We ran SevenNet-l3i5 (machine-learned potential) on ZrV6MnFe (Cm) and found that its ΔH_f is -0.10 eV per atom.

We ran r2SCAN+D3(BJ) on ordered Cd0.2Hg0.4Mg0.4S0.8Se0.2 (Imm2, orthorhombic) (remark: doubtful: it includes the strain energy of another functional's geometry) and found that its ΔH_f is -0.83 eV per atom.

When Pb2SO5 (C2/m) is measured, the formation enthalpy is -1182 kJ/mol (lanarkite, 298 K). We ran MACE-MPA-0 (machine-learned potential) on Pb2SO5 (C2/m, monoclinic) and found that its ΔH_f is -1.57 eV per atom.

When PbSnSe2 (P4/nmm, tetragonal) is calculated with DFT (LDA) (remark: doubtful: it includes the strain energy of another functional's geometry), the ΔH_f is -0.44 eV per atom.

We ran DFT-PBEsol on ordered Mg0.2Cd0.8S0.6Te0.4 (I-4m2, tetragonal) and found that its ΔH_f is -0.60 eV per atom.

We ran DFT-PBEsol on ordered Hf0.25Zr0.25Ti1.5Mn (I4/mmm, tetragonal) and found that its ΔH_f is -0.17 eV per atom.

When ordered NbSe0.25S2.75 (Pm, monoclinic) is calculated with DFT (LDA) (remark: doubtful: it includes the strain energy of another functional's geometry), the ΔH_f is -1.01 eV per atom.

We ran DFT-r2SCAN on In10Sn4Bi (I4/m, tetragonal) and found that its ΔH_f is 0.07 eV per atom.

When Rh2Co3 (R-3m) is calculated with SevenNet-l3i5 (machine-learned potential), the ΔH_f is 0.08 eV per atom.

We ran DFT-r2SCAN on Y2HfTi3Rh6 (I4mm) and found that its ΔH_f is -0.86 eV per atom.

We ran N12 on Ti2Ru3Sb2 (R3m, rhombohedral) (remark: doubtful: it includes the strain energy of another functional's geometry) and found that its ΔH_f is -0.65 eV per atom.

When ordered Hf0.75Zr0.25PtPd2 (I4/mmm, tetragonal) is calculated with PET-OMAD-S (machine-learned potential), the ΔH_f is -0.97 eV per atom.

When Fe2CoGe (F-43m, cubic) is calculated with DFT-PBEsol, the ΔH_f is -0.19 eV per atom.

We ran PET-OMat-S (machine-learned potential) on Ba2Ca4AlPb (P-1) and found that its ΔH_f is -0.24 eV per atom.

When Y2Ni2Te (P-6m2, hexagonal) is calculated with SevenNet-0 (machine-learned potential), the ΔH_f is -0.82 eV per atom.

We ran DFT-r2SCAN on LaRhNiAl2 (P4/nmm) and found that its ΔH_f is -0.74 eV per atom.

When Sc2Pd2Ga (Immm) is calculated with vdW-DF3-opt1 (remark: doubtful: it includes the strain energy of another functional's geometry), the ΔH_f is -0.84 eV per atom.

When ordered ZrSb0.5P0.5 (P63/mmc, hexagonal) is calculated with DFT-HSE06 (remark: doubtful: it includes the strain energy of another functional's geometry), the ΔH_f is -1.32 eV per atom.

When La3Pd (Pnma, orthorhombic) is calculated with DFT-PBEsol, the ΔH_f is -0.39 eV per atom.

We ran DFT-r2SCAN on Si5CGe4 (I-4, tetragonal) and found that its ΔH_f is 0.07 eV per atom.

When Hf10Ga6C (P-31m) is calculated with DFT-r2SCAN, the ΔH_f is -0.63 eV per atom.

When HfPtSe3Te (Pm, monoclinic) is calculated with r2SCAN+D3(BJ), the ΔH_f is -0.85 eV per atom.

When BiTaO4 (bismuth orthotantalate) (P-1, triclinic) is calculated with WC (remark: doubtful: it includes the strain energy of another functional's geometry), the ΔH_f is -2.33 eV per atom.

When Fr3FeF6 (Fm-3m, cubic) is calculated with r2SCAN+rVV10, the ΔH_f is -2.90 eV per atom.

We ran DFT-HSE06 on Sc2Co3Si (P63/mmc, hexagonal) (remark: doubtful: it includes the strain energy of another functional's geometry) and found that its ΔH_f is -0.27 eV per atom.

We ran DFT-HSE06 on VCu3O6 (Cmc21, orthorhombic) and found that its ΔH_f is -1.19 eV per atom.

We ran DFT-r2SCAN on Ga2Al6N7P (P3m1, trigonal) and found that its ΔH_f is -1.20 eV per atom.

Experimentally, BaSiF6 (R-3m) has a formation enthalpy of -2952 kJ/mol, or -3.824 eV/atom. When BaSiF6 (barium fluosilicate) (R-3m, rhombohedral) is calculated with DFT-PBEsol, the ΔH_f is -3.58 eV per atom.

We ran DFT-PBEsol on ordered Sn0.25Ge0.5Si0.25Se1.75S0.25 (P1, triclinic) and found that its ΔH_f is -0.30 eV per atom.

We ran r2SCAN+SOC on BaScAuTe3 (P21/m, monoclinic) (remark: doubtful: it includes the strain energy of another functional's geometry) and found that its ΔH_f is -1.32 eV per atom.

When ordered Hf0.5Zr0.5N (P-6m2, hexagonal) is calculated with PET-OMat-S (machine-learned potential), the ΔH_f is -1.77 eV per atom.

When ordered Hf0.5Ti0.5TaSi (Pmc21, orthorhombic) is calculated with AM05, the ΔH_f is -0.73 eV per atom.